Calculated properties

When vanadium (V, which isn't a vacancy) on Si's site next to a vacancy of C in 4H-SiC [P63mc] (4H polytype, charge +1, spin 1, on the hexagonal site of C and the hexagonal site of Si, about C3v symmetry, nucleus: C with 4 Si at 1.86 to 1.91 Å, 3.48 Å from the atom with the most spin, mean of 6 alike) is calculated with r2SCAN on HSE06 geometries, the spin-up minus spin-down electron count in the atom's Voronoi cell is 0.025 electrons.
We ran r2SCAN ΔSCF on r2SCAN+rVV10 geometries on a P atom (in Cl2P; bonded to 2 Cl, and to O of the surface) of reacted PCl3 (split into Cl2P (on O and Zr) and Cl (on Zr)) on bare monoclinic-phase ZrO2 (-111) substrate (coverage 0.75 per nm²) (remark: not checked against measurements; other products may be lower) and found that its ΔE_B(P 2p3/2) relative to P bound to 3 Cl in PCl3(g) is -1.50 eV, its initial-state part of BE(P 2p3/2) − BE(2p3/2 of P bonded to 3 Cl in PCl3 gas) is -0.11 eV and its final-state effect on the P 2p3/2 core-electron binding energy shift from P bonded to 3 Cl in gaseous PCl3 is -1.39 eV.